First-principles data

crystal & space group & system & theory & result \\
\hline
ordered HfSe$_{1.25}$Te$_{0.75}$ & #8 & selenium-site phosphorus (site 3 of 5), 10% P doping & PBE+D3(BJ) & lattice parameter along the a axis 25.59 angstrom; lattice constant b 3.760 angstrom; cell parameter along the c axis 6.512 angstrom; average distance from the impurity site to the 3 nearest atoms 2.545 angstrom; relative change in volume per atom -2.070 % \\
AlLaO$_{3}$ & #140 & aluminum-site lead, 1 out of 8 & PBEsol & lattice parameter along the a axis 5.434 angstrom; cell parameter along the c axis 7.772 angstrom; average distance from the impurity site to the 6 nearest atoms 2.182 angstrom; relative change in volume per atom 6.035 % \\